Formula & Symmetry & Method & ⟨ωp⟩ [eV] \\
\hline
Y2SBr2 & R-3m & r²SCAN+rVV10, from the Fermi surface & 2.54 \\
Y2Ga3Ge3 & Amm2 & r²SCAN+rVV10, from the Fermi surface & 5.07 \\
tetragonal Li₄Mg₂AlSi & P4̄m2, tetragonal & r²SCAN, from the Fermi surface & 4.28 \\
orthorhombic PaRuB₂ & Pnma, orthorhombic & r²SCAN, from the Fermi surface & 2.72 \\